DFT results

crystal  system  method  remark  relative weight of the specified vibration in the band [%]
α-cristobalite SiO₂(101) surface with 4.9 single silanol groups per nm²  band of the bend of OH bonded to Zr (mixed with the torsion of OH bonded to Si; one mode per cell) at the reacting site after the step Zr-O-H* + HfCl4 → Zr-O-HfCl3* + HCl (earlier: ZrCl4 binds at O-H and loses Cl as HCl, then H2O replaces the grafted group's Cl with OH, releasing HCl (three times)), slab model with a cell area of 1.6 nm²  r2SCAN+rVV10  the product may have lower forms  59